First-principles data

m-ZrO2, Mg–C defect pair (Mg_{Zr}–C_{O}), charge 0, spin 1, on the O site with 3 Zr at a mean 2.09 Å, about C1 symmetry, nucleus: O with 3 Zr at 2.03 to 2.13 Å, 2.76 Å from the atom with the most spin
functional: hybrid DFT (HSE06)
¹⁷O principal hyperfine coupling constant (smallest in magnitude): -4.41 MHz
oxygen-17 hyperfine interaction tensor eigenvalue with the middle absolute value: -4.69 MHz
largest-magnitude principal value of the ¹⁷O hyperfine tensor: -12.6 MHz
core-polarization contribution to the ¹⁷O isotropic hyperfine coupling constant: 1.99 MHz

Mg3CdTe4 (P-43m), Sb on Mg's site, an ordered alloy
functional: DD-RSH-CAM
minimum Sb–Te interatomic distance in charge state -1: 2.97 angstrom
antimony displacement from the lattice site in the -1 charge state: 1.08 angstrom
minimum Sb–Cd interatomic distance in charge state -2: 2.84 angstrom
antimony displacement from the lattice site in the -2 charge state: 1.54 angstrom

w-AlN, Zr–Zn defect pair (Zr_{Al}–Zn_{Al}), charge +1, spin 1/2, about Cs symmetry, nucleus: N with 3 Al at 1.85 to 1.88 Å and 1 Zn at 1.96 Å, 3.3 Å from the atom with the most spin, mean of 2 alike
functional: hybrid DFT (HSE06)
isotropic ¹⁴N hfcc: 2.24 MHz
¹⁴N dipolar HFCC A_dip (A∥ = A_iso + 2A_dip): 3.01 MHz
¹⁴N nuclear quadrupole coupling constant: 1.05 MHz
asymmetry of the EFG tensor: 0.40
spin-up minus spin-down electron count in the atom's Voronoi cell: 0.055 electrons
atomic s spin population ρs (PAW sphere): 0.002 electrons

cubic Y2O3, H–vacancy defect pair (H_{i}–Vac_{Y}), charge -2, C1 symmetry, local vibrational mode: the 2nd highest of 3 found about its light atoms, a bend or wag of H across its bond to O
functional: HSE06 at r2SCAN's lattice
harmonic vibrational wavenumber: 844 1/cm

free-standing (011) slab of nonpolar orthorhombic (Pbcn) Hf0.5Zr0.5O2 with 8 cation layers, indices based on a 4.9 × 5.7 × 5.2 Å unit cell, layered Hf/Zr ordering, 3 adsorbed H2O per face, 38 Å² surface cell
functional: r2SCAN+rVV10
remark: not checked against measurements; sensitive to the arrangement of H
percentage change from bulk in the separation of cation layers 1 and 2 (labelled from the surface whose vacuum level is higher): -1.3 %
percentage change from bulk in the separation of cation layers 2 and 3 (labelled from the surface whose vacuum level is higher): 1.5 %
percentage change from bulk in the separation of cation layers 3 and 4 (labelled from the surface whose vacuum level is higher): 0.5 %
percentage change from bulk in the separation of cation layers 4 and 5 (labelled from the surface whose vacuum level is higher): -0.1 %
percentage change from bulk in the separation of cation layers 5 and 6 (labelled from the surface whose vacuum level is higher): 0.4 %
percentage change from bulk in the separation of cation layers 6 and 7 (labelled from the surface whose vacuum level is higher): 1.1 %

Si_Sn in free-standing puckered monolayer SnSe
functional: hybrid DFT (HSE06)
remark: not checked against measurements
formation energy when neutral (from diamond-structure Si and α-Sn): 1.01 eV

Al(N(CH3)2)3* → Al(N(CH3)2)2* + N(CH3)2* on the mixed Al/Ni-terminated (110) surface of NiAl with 6.1 Cl/nm² preadsorbed, 1.64 nm² surface supercell
functional: optB88-vdW//rev-vdW-DF2
remark: the same calculation in rev-vdW-DF2 missed its lab check on clean surfaces' barriers; the layer rearranges into a higher form than its reference, and a lower one may exist; the search may have missed a lower arrangement of the layer
forward activation barrier from the adsorbed reactant: 0.87 eV
TS energy vs. gas-phase reactant: -1.70 eV
difference in gas-referenced transition-state energy between the covered and clean surfaces (covered − clean): 0.28 eV

SnO2(110) (rutile), originally bare, carrying 4.7 adsorbed H per nm², surface unit cell of 1.29 nm²
functional: r2SCAN+rVV10
remark: a rebuilt layer, which a real surface needn't reach; electrons probably enter the slab's conduction band, so it's sensitive to the cell and method; sensitive to the slab's thickness
mean net atomic charge (Bader) of added H with 1 O neighbours: 0.59 e
mean H-O bond length for added hydrogen bonded to 1 O: 0.969 angstrom

the second transition state in the aqueous cleavage of the Si-O bond of Si(CF3)(OH)2-OSiH3 (a cluster model of a low-k film or a silane's monolayer) by HF2⁻, 3 further explicit waters, etchant at 1 mol/L, associative path; at this point: H transfer
functional: B3LYP-D4/C-PCM
remark: the vibrations don't confirm a saddle
distance between the central Si and the leaving O: 1.880 angstrom

B_i in the interfacial region of Si4O5N2 on Si(001), 0.5 Å into the amorphous Si4O5N2 from interface 2, bonded to 1 O + 2 Si at charge +1, bonded to 1 N + 1 O + 1 Si at charge -1
functional: hybrid DFT (HSE06)
remark: one site in one model
net spin magnetic moment in charge state 0: 1 μB
nearest-neighbor distance of the B atom, to O, charge state 0: 1.360 angstrom
q_IAO(B), charge state 0: 0.15 e
largest Hirshfeld atomic magnetic moment, on Si, in charge state 0: 0.48 μB

gaseous ZrMeCl, name: chloro(methyl)zirconium
functional: G0W0@ωB97X-D3(BJ)//ωB97X-D3(BJ)
remark: not checked against measurements; a ground state's spin is unsure
binding energy of occupied level 7, counted from the highest, with levels of like energy grouped: 21.6 eV
binding energy of occupied level 8, counted from the highest, with levels of like energy grouped: 23.9 eV
binding energy of occupied level 9, counted from the highest, with levels of like energy grouped: 36.3 eV
binding energy of occupied level 10, counted from the highest, with levels of like energy grouped: 37.3 eV

amorphous In-Zn-O with In:Zn = 2:1, O atom (bonded to 3 In and 1 Zn; 3.15 Å from the defect) at an O vacancy (charge 0; the missing O was bonded to 3 In and 1 Zn; nearest metals In at 1.6 Å, In at 2.1 Å, In at 2.4 Å, Zn at 2.7 Å and In at 3.7 Å)
functional: HSE06 on r2SCAN geometries
remark: such values missed their lab check; a learned potential made the glass; it may ionize in a larger cell; the sign means little, as η is near 1
¹⁷O QCC (C_Q): -2.57 MHz

HfSiO4 (I41/amd), vacancy–Ti defect pair (Vac_{O}–Ti_{Hf}), charge -1, spin 1/2, about Cs symmetry, nucleus: Ti with 7 O at 2.11 to 2.27 Å, part of the defect and with the most spin
functional: hybrid DFT (HSE06)
remark: not checked against measurements
e²qQ/h of ⁴⁷Ti: 60.5 MHz
asymmetry of the EFG tensor: 0.55

inward transport of boron atoms at the (100)-oriented molybdenum surface, θ_B = 1.3 atoms/nm², lowest surface minimum → lowest subsurface minimum ≤ 2.15 Å deep
functional: r2SCAN+rVV10 + harmonic transition-state theory on rescaled rev-vdW-DF2 geometries and vibrations
remark: not checked against measurements; the saddle leads to a state with a displaced host atom
common logarithm of the first-order rate constant (s⁻¹) at 200 °C: -10.6
common logarithm of the first-order rate constant (s⁻¹) at 300 °C: -6.4
common logarithm of the first-order rate constant (s⁻¹) at 400 °C: -3.5

otherwise hydrogen-covered InN(0001) surface, reaction C2H5* + H* → C2H6(g) (recombinative desorption) at two neighbouring top atoms (In-C2H5 and In-H), 0.75 ML H coverage, 1.30 nm² surface cell
functional: transition-state theory on rev-vdW-DF2//r2SCAN+rVV10
remark: r2SCAN+rVV10 missed its lab check on barriers
log k (base 10, s⁻¹), 400 °C: 1.6
log k (base 10, s⁻¹), 550 °C: 3.7
log k (base 10, s⁻¹), 700 °C: 5.2

Ir(111) with 0.25 ML of O in fcc hollows, (2×2), band of the C-H stretch of CH bonded to two C and Ru (the higher in wavenumber of 2 such; 7 modes per cell) at the reacting site after the step Ru(EtCp)2 → C14H17Ru* + H* (Ru(EtCp)2 dissociates at a C-H bond of an ethyl's CH3), 1.0 nm² supercell
functional: rev-vdW-DF2
remark: the product may have lower forms
mean bond distance of the stretching bonds: 1.090 angstrom

amorphous In-Zn-O with In:Zn = 1:5, Zn atom (neighbours O at 1.90, 1.92 and 2.12 Å; H at 1.73 Å; nearest metal In at 2.77 Å; 1.73 Å from the defect) at an O vacancy holding one H (charge -1; as H on metal; the missing O was bonded to 1 In and 3 Zn; nearest metals Zn at 1.7 Å, Zn at 1.9 Å, In at 2.1 Å, Zn at 2.6 Å and Zn at 2.9 Å)
functional: LAK on r2SCAN geometries
remark: such values missed their lab check; a learned potential made the glass; it may ionize in a larger cell; metals trap two of the electrons, and in HSE06 such forms are almost never as stable as charge +1
⁶⁷Zn quadrupolar coupling constant C_Q: -26.7 MHz
asymmetry ηQ of the quadrupole coupling tensor: 0.64

alpha-Al2O3, vacancy–Ca defect pair (Vac_{O}–Ca_{Al}), charge 0, spin 1/2, about C1 symmetry, nucleus: O with 4 Al at 1.87 to 2.04 Å, 1.95 Å from the atom with the most spin
functional: hybrid DFT (HSE06)
p-orbital spin population in the atom's PAW sphere: 0.019 electrons

V_Ga near the HfO2/GaN(0001) interface, 3.5 Å into GaN from interface 1, Ga-face GaN (0001) / HfO2, 4-fold N coordination
functional: hybrid DFT (HSE06)
remark: one site in one model; the defect moves or rebonds away from this site; includes a wider rearrangement of the stack; a broken-symmetry spin state; this method missed its lab check
U_eff (q = +1): -0.53 eV

amorphous In-Ga-Zn oxide (In:Ga:Zn = 1:4:1), Ga atom (bonded to 4 O; 3.78 Å from the defect) at an O vacancy (charge 0; the missing O was bonded to 2 Ga and 1 Zn; nearest metals Zn at 1.3 Å, Ga at 1.5 Å, Ga at 2.9 Å, Ga at 3.2 Å and Ga at 3.3 Å)
functional: LAK on r2SCAN geometries
remark: such values missed their lab check; a learned potential made the glass
⁷¹Ga quadrupole coupling constant (C_Q): 20.9 MHz

Hf-substituted tetragonal MoSi2(110) (one Mo site, 4.6 Å below the Mo/Si-terminated surface)
functional: BEEF-vdW on rescaled rev-vdW-DF2 geometries
remark: the same calculation in rev-vdW-DF2 missed its lab check on pure metals
substitution energy of Hf for Mo relative to bulk Hf and bulk Mo: 1.07 eV

aqueous-phase scission of the germanium–oxygen bond in Ge(OH)3-OGe(OH)3 (a molecular model for GeO2) by H3PO4, plus 2 explicit H2O, etchant conc. 1 M, proceeding associatively
functional: r2SCAN-D4/SMD//B3LYP-D4
remark: this method missed its lab check
ΔG of the product complex vs. separated reactants (25 °C): 1.6 kJ mol⁻¹

amorphous Ga-Zn-O with Ga:Zn = 1:2, O atom (bonded to 1 Ga and 2 Zn; to 1 Ga and 3 Zn without the defect; 2.60 Å from the defect) at an O vacancy holding one H (charge -1; as H on metal; the missing O was bonded to 4 Zn; nearest metals Zn at 1.7 Å, Zn at 2.0 Å, Zn at 2.3 Å, Zn at 2.7 Å and Zn at 3.3 Å)
functional: DFT (r2SCAN)
remark: not checked against measurements; a learned potential made the glass; it may ionize in a larger cell; metals trap two of the electrons, and in HSE06 such forms are almost never as stable as charge +1; includes a lasting rearrangement of the glass; without the cell's charged background, about 0.2 eV higher per unit of positive charge; with the core hole its sign may differ
initial-state O 1s binding energy relative to the average for oxygen in the defect-free film: 0.06 eV
defect-induced initial-state shift in the O 1s binding energy of the same atom: 0.02 eV

tetragonal BaTiO3 (P4mm), substitutional Pd impurity at the Ti site
functional: r2SCAN with HSE06 band edges
remark: the perfect host is probably unstable at 0 K; a further charge may be stable
highest stable defect charge state: 0.00 e

2H-MoTe2 (P63/mmc) with As on 1.56% of the Te sites (4.1×10²⁰ cm⁻³), bulk layered crystal, periodic array of neutral dopants, at the undoped r2SCAN+rVV10 lattice, no spin-orbit coupling
functional: r2SCAN on r2SCAN+rVV10 geometries
remark: not checked against measurements
change in energy with doping of the lowest level split from the top of the valence band, for minority spin: -0.319 eV
spectral weight of the lowest-lying minority-spin level derived from the valence-band edge: 14 %
shift due to doping of the second-lowest minority-spin level arising from the splitting of the valence band maximum (VBM): 0.100 eV
spectral weight of the next-to-lowest minority-spin level formed by the splitting of the top of the valence band: 84 %

Si2CN4 (Aea2), substitutional Ag impurity at the Si site
functional: hybrid DFT (HSE06)
minimum Ag–C interatomic distance in charge state +2: 1.98 angstrom
silver displacement from the lattice site in the +2 charge state: 1.93 angstrom
minimum Ag–C interatomic distance in charge state +1: 1.96 angstrom
silver displacement from the lattice site in the +1 charge state: 1.95 angstrom
minimum Ag–N interatomic distance in charge state -1: 2.01 angstrom
silver displacement from the lattice site in the -1 charge state: 0.60 angstrom

CH3CNCH3(ads) on the mixed Ni–Si termination of NiSi(010) (unit cell edges b < a < c)
functional: RPBE//rev-vdW-DF2
remark: the same calculation in rev-vdW-DF2 missed its lab check
ΔEf (vs. CH4(g), NH3(g), H2(g)): 3.00 eV

the reaction Ti(N(CH3)2)2Cl2* + SiI3* → Ti(N(CH3)2)2Cl* + SiClI3* on Si-terminated C49-TiSi2(021) (axes a < c < b)
functional: harmonic transition-state theory on rev-vdW-DF2
remark: this method missed its lab check on barriers; further bonds break past the saddle
base-10 logarithm of the per-site reverse rate constant in s⁻¹ at 300 °C and unit coverages: 13.1

alpha-TeO2 (P41212), substitutional Er impurity at the Te site
functional: DFT (r2SCAN)
number of unpaired electrons outside 4f shells in charge state +2: 1
number of unpaired electrons outside 4f shells in charge state +1: 0.0
number of unpaired electrons outside 4f shells in charge state -1: 0.0

bare GaN(10-10), ordered monolayer of the thiol C6HF5S (R-SH → RS* + H*, R = pentafluorophenyl, H* on a surface anion), 2.43 molecules per nm², 2 per cell
functional: rev-vdW-DF2
remark: this kind of calculation missed its lab check
monolayer thickness d between the uppermost atoms of the uncoated substrate and of the molecules, neglecting H: 5.1 angstrom

V_N + O near the Al2SiO5/GaN(0001) interface, 1.5 Å into the GaN from its (0001) gallium-face interface with Al2SiO5 (interface 1)
functional: DFT (r2SCAN)
remark: one site in one model; the defect moves or rebonds away from this site; includes a wider rearrangement of the stack; not checked against measurements
binding energy relative to an isolated O atom (positive if bound) with the Fermi level at the valence band maximum of GaN: 3.99 eV
O removal energy referenced to the free atom at EF = (Ec + Ev)/2 of GaN (positive if bound): 6.35 eV

clean Si(001)-2×1, reaction H2S(g) → SH* + H* (dissociative adsorption) at facing atoms of two dimer rows (bare Si and bare Si), 2.36 nm² cell
functional: transition-state theory on rev-vdW-DF2//r2SCAN+rVV10
remark: r2SCAN+rVV10 missed its lab check on barriers; a state with two lone dangling bonds may have a lower, spin-polarized form
log10 of the rate constant in s⁻¹ from the adsorbed state at 400 °C: 11.8
log10 of the rate constant in s⁻¹ from the adsorbed state at 600 °C: 12.0
log10 of the rate constant in s⁻¹ from the adsorbed state at 800 °C: 12.1
log10 of the rate constant in s⁻¹ from the adsorbed state at 1000 °C: 12.2